| Formula | Space group | System | Theory | Computed minimum direct energy gap [eV] |
|---|---|---|---|---|
| RbMgBiBr6 | P312 | on the lattice of CsMgBiBr6 | r2SCAN0 | 5.418 |
| Sc2InN3 | No. 164 | +1% uniaxial strain along [0001], other dimensions held | DFT-HSE06 | 3.278 |